compound; symmetry; system; functional; remark; highest zone-center phonon frequency [cm⁻¹]
CuH; P63mc; +2% biaxial strain in the (10-10) plane; DFT (PBEsol); without LO-TO splitting; 1170
ordered MgS₀.₅Se₀.₅; P4/mmm; uniaxial strain ∥ [110]: -1.5%; MACE-MPA-0 (machine-learned potential); without LO-TO splitting; 259
W₄S₃O₅; -; freestanding sheet; DFT (PBEsol); without LO-TO splitting; 669
hexagonal close-packed Ti; -; -; DFT (r2SCAN); without LO-TO splitting; 171